DFT results

- monoclinic ruthenium niobium oxide RuNb2O5 [Cm, no. 8]: r²SCAN net magnetic moment μ 0.0 μB/atom
- monoclinic Bi2Ga4O8(O2) [P21/c, no. 14]: r²SCAN+rVV10 net magnetic moment μ 0.0 μB/atom
- hexagonal titanium niobium selenide TiNb3Se6 [P6322, no. 182]: r²SCAN+rVV10 (remark: the magnetic order is undecided) net magnetic moment μ 0.1 μB/atom
- tetragonal magnesium rhodium aluminum boride Mg2Rh5AlB2 [P4/mbm, no. 127]: r²SCAN net magnetic moment μ 0.0 μB/atom
- rhombohedral nickel manganese oxide Ni3MnO6 [R3, no. 146]: r²SCAN+U net magnetic moment μ 0.1 μB/atom
- cubic diindium trioxide: r²SCANh net magnetic moment μ 0.0 μB/atom
- monoclinic potassium copper telluride KCuTe3 [P21/m, no. 11]: r²SCAN+rVV10 net magnetic moment μ 0.0 μB/atom
- BiNbO5 [P31]: r²SCAN+rVV10 (remark: the magnetic order is undecided) net magnetic moment μ 0.0 μB/atom